DFT results

Rb₂HgF₄ in I4/mmm, #139 | HSE06@PBE | theoretical smallest direct gap: 5.306 eV
YRu₂VO₇ in C2/c, #15 | DFT-r2SCAN | total magnetic moment per atom: 0.00 μB per atom
ZrN in P6₃/mmc, #194, biaxially strained by -3% in the (0001) plane | WC | density of states within about 0.2 eV of the Fermi energy: 0.296 states/eV per atom | E_strained − E_unstrained: 40.49 meV/atom | average of the two in-plane principal stresses (tension taken as positive): -18.66 GPa
VTa in Cmmm, #65 | DFT-PBEsol | enthalpy of formation: 0.09 eV per atom
ordered AgTa₀.₅Nb₀.₅S₃ in Pmc2₁, #26 | MACE-MPA-0 (machine-learned potential) | enthalpy of formation: -0.62 eV per atom
SnGe₂O₆ in C222, #21, external pressure of 4 GPa | rigid-ion Morse (force field) | volume per atom: 18.5 Å³/atom
ordered YSc₀.₅In₀.₅N₂ in R3m, #160, biaxially strained by -3% in the (0001) plane | DFT-PBEsol | lattice parameter a: 3.252 Å | c lattice constant: 32.78 Å | theoretical density: 6.533 g/cm³ | average distance from each atom to its closest neighbor: 2.301 Å | minimum first-shell coordination distance d_min of In: 2.304 Å | longest In bond length in the first coordination shell: 2.329 Å
ordered Al₀.₅In₀.₅N in P4/mmm, #123, with the lattice vectors of ScInN₂ | LAK | theoretical band gap: 1.01 eV [observed: Al0.5In0.5N (alloy, wurtzite, P63mc): optical gap = 2.56 eV (film, sputtered on sapphire, degenerate n-type 10^20-10^21 cm-3, Burstein-Moss shifted)]